Compound, System, Method, Remark, Impurity segregation energy with respect to a substitutional lattice site in bulk CoSi (negative if bound) [eV]
P on the Co site at the coincidence interface between B20 CoSi(001) and N-terminated TiN(111), "substituting for Co 0.6 Å from the interface plane, one solute atom per 1.15 nm², matched at 6:15 surface cells, rotated by 0°, TiN strained by 1.5% and -2.4%", r2SCAN meta-GGA, "not checked against measurements; an idealized interface, with no sites tried inside the TiN; r2SCAN probably overstates its magnetism; may not be fully relaxed; the host has moments that may be an artifact; the interface was relaxed in a higher electronic state; the solute relaxes over 1 Å off that site", -3.59